Calculated properties

Compound	Symmetry	System	Method	Electron affinity χ [eV]
chalcopyrite AgGaS2	I-42d	(110) surface, 8.0 Å film	revPBE	4.00
CdZnTe2	P3m1	(11-20) surface, 4.5 Å film	DFT (PBE)	3.21